First-principles data

r2SCAN+rVV10 gives Be2CuBSe4 (I-42m, No. 121) (temperature: 300) a lattice contribution to the c-axis thermal conductivity at 300 K from Boltzmann transport theory at the r2SCAN level of 20.90 W/m·K.

DFT-r2SCAN predicts that Zr3VBeB7 (P3m1) has a shear modulus of 228 GPa and a Young's modulus E of 519 GPa.

DFT-r2SCAN gives SnBi3Ba4O12 (Im-3m, No. 229) a bulk modulus B of 130 GPa.

r2SCAN+rVV10 predicts that half-Heusler InLiSi has a calculated band gap of 0.38 eV.

DFT-r2SCAN gives SbAs3O6 (Pc, No. 7) an average volume per atom of 17.6 Å³ per atom.

DFT-r2SCAN gives InGa4N5 (Cmc21) a LTC in the direction of easiest heat flow at 300 K from the phonon Boltzmann equation at the r2SCAN level of 83.35 W/m·K.

DFT-r2SCAN gives Ag3Ti3C2 (R-3m, No. 166) a magnetization M of 0.00 μB per atom.

r2SCAN+rVV10 predicts that Rb2Li2Mg3H4F6 (I4/mmm) has a shear modulus of 44 GPa and a Young's modulus E of 107 GPa.